Simulation summary

When Ni2SnTe (P-6m2) is calculated with r2SCAN, the density is 8.68 g/cm³, the cohesive energy is 3.93 eV/atom and the states at Fermi level is 0.43 per eV per atom. We ran r2SCAN on TaNbCo4In2 (P4/mmm) and found that its density is 10.30 g/cm³, its energy above competing phases is 37 meV/atom, its cohesive energy is 4.86 eV/atom and its states at Fermi level is 0.28 per eV per atom.